DFT results

## Cu, (331) face
r2SCAN results
vacuum work function: 4.45 eV
lab value: Cu (Fm-3m): work function = 4.48 eV

## Fe1 Mo8 Ta1 (space group P4/m), (111) face
r2SCAN results
vacuum work function: 4.19 eV

## A15 Mo3Ge (space group Pm-3n), (221) surface
PBEsol results
vacuum work function: 4.26 eV

## Zr6N5 (space group I4/mmm), (100) surface
r2SCAN results
vacuum work function: 2.57 eV

## Cu3Al4Si4 (space group Ibam), (010) surface
PBEsol results
vacuum work function: 4.67 eV

## B2 Ta5 W4 (space group Cmmm), (151) face
r2SCAN results
vacuum work function: 4.14 eV

## Nb1 S1 Ti1 (space group P4/nmm), (001) face
r2SCAN+rVV10 results
vacuum work function: 4.43 eV

## BaIrSi3 (space group I4mm), (100) surface
r2SCAN results
vacuum work function: 3.41 eV